formula; symmetry; system; theory; remark; result
α-Al2O3; R-3c, no. 167; vacancy–H defect pair (V_O–H_i), charge -1, C1 symmetry, atom: the defect's H, with 2 Al as neighbours; r²SCAN; -; "on-site IFC along the stiffest principal axis (rest of the lattice fixed) 18.2 eV/Å²; self-force constant along the middle principal axis with the rest of the lattice frozen 5.46 eV/Å²; on-site force constant along the softest direction (all other atoms fixed) 2.90 eV/Å²; harmonic ZPE(H) − ZPE(D) 77 meV"
amorphous HfO2 with 6.7 OH groups/nm²; -; "surface Hf atom (bonded to 6 O, and to N of the adsorbate; 3.2 Å below the adsorbate-free surface's top heavy atom) beside intact adsorbed HNMe2, adsorbed at a surface density of 0.84 × 10¹⁴ per cm²"; HSE06 ΔSCF on r2SCAN+rVV10 geometries; "its lab check passed, but had no case like this; one small patch, and a learned potential made the glass; its calibration, in a metal, may not carry over; less sure for a transition metal in a compound"; BE(Hf 4f7/2) relative to E_vac of the surface prior to adsorption (single-line experimental calibration) 20.70 eV
amorphous Al2O3 on amorphous InGaZn4O7; -; "Zn atom (bonded to 3 O at 1.86 to 1.93 Å; 3.3 Å from the defect's centre; 1.6 Å into the amorphous InGaZn4O7 from the interface) at an O vacancy with 2 N in place of 2 O beside it (charge 0; 1.3 Å into the amorphous Al2O3 from the interface) in a stack"; r2SCAN ΔSCF on HSE06 geometries; "atoms' shifts narrowly missed their lab check; one small model of the interface; includes a wider rearrangement of the stack; atoms move off their sites"; Zn 2p chemical shift from the average binding energy in the bulk-like region of the amorphous InGaZn4O7 in the absence of the defect 0.58 eV
Si(100)-(2×1), with one H on each dimer atom; -; band of the antisymmetric C-H stretch of CH2 bonded to C and N (one mode per cell) at the reacting site after the step Si-H* + Hf(NEtMe)4 → Si-Hf(NEtMe)3* + HNEtMe, 1.2 nm² cell; GGA-PBEsol; "not checked against measurements; the product may have lower forms; rough, from few k-points"; total in-plane IR intensity per cell (both components added) 72 km/mol
clean TiN(100); -; 1,3-diisopropylimidazol-2-ylidene adsorbed, 1.16 nm² of surface per supercell; r2SCAN+rVV10; crowded by its periodic images; "minimum C(molecule)–Ti(surface) distance 2.41 Å; net Bader charge of the adsorbed molecule -0.06 e"
atomic O adsorbed on amorphous Ta2O5 with 4.7 OH per nm²; -; coverage 0.79 per nm²; HSE06-D3//r2SCAN+rVV10; "not checked against measurements; one small patch, and a learned potential made the glass; the surface is metastable, as it has a lower form; a bond of the surface opens"; "E_ads (negative for stable adsorption) -2.00 eV; binding energy relative to ½ O2 (negative = more stable than ½ O2) 0.72 eV"
reaction Rh(acac)3* → Rh(CH3C(O)CHC(CH2)O)(acac)2* + H* on Rh(111) precovered with 0.6 acac per nm²; -; 1.57 nm² cell, acac: acetylacetonate; rev-vdW-DF2; "this method missed its lab check on clean surfaces' barriers; any barrier to entering the layer is left out"; transition-state level on the energy profile, with the gas-phase reactant as zero -2.12 eV
the reaction CHOH* → HCO* + H* on Ni-terminated δ-Ni2Si(100) (axes b < a < c); -; -; rev-vdW-DF2; not checked against measurements; reaction energy with each species adsorbed separately -0.46 eV